Computed values

We ran transition-state theory on ωB97M-V//r²SCAN+rVV10 on the reaction O-H* + Hf(MeCp)2Me(OMe) → O-Hf(MeCp)2(OMe)* + CH4 (Hf(MeCp)2Me(OMe) = methoxo(methyl)bis(methylcyclopentadienyl)hafnium) on amorphous SiO2 film surface with an areal OH density of 4.1/nm² (supercell area 1.45 nm², p_gas = 10 Pa) (remark: r2SCAN+rVV10 missed its lab check on sticking probabilities; a lower path may exist; one patch of a glass that a learned potential made; the reference surface relaxed to a lower form; the slab has a lower form; with estimated vibrations) and found that its Arrhenius activation energy for reaction from the adsorbed state (250 °C) is 0.93 eV, its decadic logarithm of the rate coefficient in s⁻¹ for reaction out of the adsorbed state at 250 °C is 3.5, its log kb (base 10, backward reaction, s⁻¹) at 250 °C is -8.0 and its log10 of the reaction probability per impingement at T = 250 °C is -1.9.
When the reaction O-H* + Ru(tmm)(CO)3 → O-Ru(CO)3(tmm·H)* (Ru(tmm)(CO)3 = tricarbonyl(trimethylenemethane)ruthenium) at a full inhibitor layer of (dimethylamino)trimethylsilane (bound by SiMe3(NMe2) + H* → SiC3H9* + C2H7N; 2.7 per nm²), less one molecule per cell, on amorphous Al2O3 film surface with an areal OH density of 7.2/nm² (supercell area 1.11 nm², p_gas = 10 Pa) is calculated with transition-state theory on HSE06-D3(BJ)//r²SCAN+rVV10 (remark: not checked against measurements; one patch of a glass that a learned potential made; the slab has a lower form; with estimated vibrations), the Arrhenius activation energy for reaction from the adsorbed state (250 °C) is 1.34 eV, the decadic logarithm of the rate coefficient in s⁻¹ for reaction out of the adsorbed state at 250 °C is -0.6, the log kb (base 10, backward reaction, s⁻¹) at 250 °C is 3.4 and the log10 of the forward rate per site in s⁻¹ at 250 °C, ignoring the reverse reaction is -7.2.
We ran transition-state theory on rev-vdW-DF2//r²SCAN+rVV10 on the reaction MoO2(acac)2 → C10H13MoO6* + H* (by C-H scission; MoO2(acac)2 = bis(acetylacetonato)dioxomolybdenum) at a full inhibitor layer of bis(dimethylamino)dimethylsilane (bound by SiMe2(NMe2)2 → SiC6H17N2* + ½ H2; 2.0 per nm²), less one molecule per cell, on Mo (110), bare (supercell area 1.54 nm², p_gas = 10 Pa) (remark: not checked against measurements; with estimated vibrations) and found that its Arrhenius activation energy for reaction from the adsorbed state (250 °C) is 0.66 eV, its decadic logarithm of the rate coefficient in s⁻¹ for reaction out of the adsorbed state at 250 °C is 6.7, its log kb (base 10, backward reaction, s⁻¹) at 250 °C is 5.9 and its log10 of the reaction probability per impingement at T = 250 °C is 0.0.
When the reaction HfCl4 → HfCl3* + Cl* at a full inhibitor layer of diethyl disulfide (bound by Et2S2 → 2 C2H5S*; 2.7 per nm²), less one molecule per cell, on W (110), bare (supercell area 1.48 nm², p_gas = 10 Pa) is calculated with transition-state theory on rev-vdW-DF2//r²SCAN+rVV10 (remark: not checked against measurements; from a constrained structure, not a true saddle; the inhibitors move aside, over an unknown barrier; the rate leaves out the wait in a deeper state, so may be far too fast; the top may be a constrained point on the way into the layer; with estimated vibrations), the Arrhenius activation energy for reaction from the adsorbed state (250 °C) is 0.07 eV, the decadic logarithm of the rate coefficient in s⁻¹ for reaction out of the adsorbed state at 250 °C is 11.4, the log kb (base 10, backward reaction, s⁻¹) at 250 °C is -3.5 and the log10 of the reaction probability per impingement at T = 250 °C is -1.3.